{"compound": "NiAs-type ZrTe", "space_group": "P63/mmc", "method": "PET-OMat-S (machine-learned potential)", "energy difference ΔE with respect to the I41md phase [meV per atom]": 66.42}
{"compound": "Ba2PtCu", "space_group": "No. 160", "method": "DFT-LDA", "volume per atom [Å³/atom]": 33.3}
{"compound": "SnGeSc4Se8", "space_group": "R3m", "method": "DFT-LDA", "harmonic average of the effective mass of holes over crystal directions [m_0]": 0.788}
{"compound": "HoNi3B2", "space_group": "No. 191", "method": "DFT (PBEsol)", "remark": "not the ground state", "formation enthalpy [eV atom⁻¹]": -0.48}
{"compound": "Mg2Pb5S5Se2", "space_group": "No. 160", "method": "HISS", "calculated min. direct gap [eV]": 1.233}
{"compound": "MgHg3S2Se2", "space_group": "R3m", "method": "r2SCAN meta-GGA", "formation enthalpy [eV atom⁻¹]": -0.54}
{"compound": "SrRh2SiGe", "space_group": "No. 107", "method": "DFT (PBEsol)", "volume per atom [Å³/atom]": 18.0}
{"compound": "Cu3AsSeS3", "space_group": "No. 8", "method": "vdW-DF2", "calculated bandgap energy [eV]": 0.00}
{"compound": "ZrMnRh2", "space_group": "P4/mmm", "method": "SevenNet-l3i5 (machine-learned potential)", "volume per atom [Å³/atom]": 15.9}
{"compound": "Ga6IrTeSe", "space_group": "No. 190", "method": "DFT (PBEsol)", "volume per atom [Å³/atom]": 19.6}
{"compound": "MoPt3Cu2", "space_group": "No. 123", "system": "-1% biaxial strain in the (001) plane", "method": "r2SCAN meta-GGA", "lattice strain Δd/d_0 of the (001) planes [%]": 1.304}
{"compound": "MgHfO3", "space_group": "No. 99", "method": "r2SCAN meta-GGA", "remark": "doubtful", "harmonic average of the effective mass of holes over crystal directions [m_0]": 1.736}
{"compound": "In2SbAl2P5", "space_group": "No. 119", "method": "DFT (PBEsol)", "formation enthalpy [eV atom⁻¹]": -0.14}
{"compound": "Zr4TiZn5", "space_group": "No. 123", "method": "SevenNet-0 (machine-learned potential)", "volume per atom [Å³/atom]": 18.1}
{"compound": "Rh3CoCu6Al2", "space_group": "No. 8", "method": "HSE06 hybrid DFT", "density of states within about 0.4 eV of the Fermi energy [states/eV per atom]": 0.246, "spin polarization near E_F [%]": -7.19, "highest spin moment of any atom [Bohr magnetons]": 2.497}
{"compound": "MgCu8", "space_group": "No. 139", "method": "r2SCAN meta-GGA", "formation enthalpy [eV atom⁻¹]": -0.01}